Simulation summary

crystal	symmetry	method	volume [Å³ per atom]
CuCoCr2Te6	P3m1	r2SCAN+rVV10	24.5
trigonal Tl<sub>3</sub>Ba<sub>3</sub>HfIrTa<sub>4</sub>O<sub>18</sub>	No. 164	r²SCAN	13.5
NiB2	P6/mmm	r²SCAN	7.9
monoclinic Ru<sub>3</sub>Se<sub>5</sub>F<sub>2</sub>	No. 8	r2SCAN+rVV10	16.8